Calculated properties

compound; symmetry; measured; method; E_form [eV per atom]
HgGe3Si4As2; P-3m1; -; r²SCAN+rVV10; 0.0
copper manganese platinum oxide CuMnPt2O6; Cmmm; -; r²SCAN+U; -1.1
intermetallic Li3Cd; Pm-3m; -; r²SCAN; -0.2
lithium magnesium copper silicide Li7MgCu4Si4; P-43m; -; r²SCAN; -0.3
yttrium aluminum chromium oxide Y3Al3Cr2O12; Ia-3d; -; r²SCAN; -3.4
potassium zinc aluminum sulfide KZnAlS3; Cc; -; r²SCAN; -1.3
intermetallic Ac3Pd4; R-3; -; r²SCAN; -0.8
vanadium silicide V5Si3; P6_3/mcm; V5Si3 (I4/mcm): formation enthalpy = -110.4 kcal/mol, or -0.5984 eV/atom (298 K); r²SCAN; -0.6
LaSb9As; P4/nmm; -; r²SCAN+rVV10; -0.3
bismuth zirconium titanium oxide Bi8Zr3Ti5O28; P1; -; HSE; -2.3
CoGeTe; Pbca; -; r²SCAN+rVV10; -0.2
SiC2; P42/mmc; -; r²SCAN; 0.5
Ti2InN; R-3m; -; r²SCAN; -1.2
CoRhGa6; Cmmm; -; r²SCAN; -0.3
intermetallic CoNi2; Immm; -; r²SCAN; 0.0
titanium chloride TiCl2; Cmcm; TiCl2 (P-3m1): formation enthalpy = -123.5 kcal/mol, or -1.785 eV/atom (298 K); r²SCAN+U+rVV10; -1.8
GaFe3GeTe3; P-3m1; -; r²SCAN; -0.2
BSe; P-3m1; -; HSE06+D3; -0.2
intermetallic Ca6NiIn; P2_1/m; -; r²SCAN; -0.2
scandium osmium silicide ScOsSi3; Cmmm; -; revTPSS; -0.5
TaO(AsO4); P212121; -; r²SCAN; -2.2
potassium magnesium telluride K2Mg3Te4; Pm; -; r²SCAN+rVV10; -1.1
AgBiC2O6; R3m; -; rev-vdW-DF2; -1.2
intermetallic WRu2; Cmcm; -; r²SCAN; 0.1
barium terbium oxide Ba3Tb4O9; P2_1; -; r²SCAN; -3.5
Si2B3O7N; R32; -; r²SCAN; -2.5
magnesium zinc oxide MgZn2O3; P3m1; -; r²SCAN; -2.0
scandium titanium oxide Sc4TiO8; Amm2; -; r²SCAN; -3.7
radium gallium silicide RaGaSi5; Pnma; -; r²SCAN; -0.1
intermetallic Lu2IrIn; Fm-3m; -; r²SCAN+rVV10; -0.7
Pt8AsS15; P2/m; -; r²SCAN; -0.4
Th3Bi2La5SbO8Te; P4mm; -; HSE; -2.9